{"compound": "ScZr3O", "space_group": "Pm-3m, cubic", "system": "point defect Ti(Sc), sublattice concentration 1/8", "method": "r2SCAN", "ΔE_sub [eV]": -0.07}
{"compound": "Pd2Au2Bi", "system": "(100) film, about 14 Å thick (on the ordered crystal's own axes), with Ag for the outermost Au", "method": "PBEsol", "mean distance to the closest neighbouring atom [Å]": 2.725, "geometric thickness (center to center of the outermost atoms) [Å]": 12.99, "nearest-neighbor distance between a substituted site and the rest of the film [Å]": 2.707}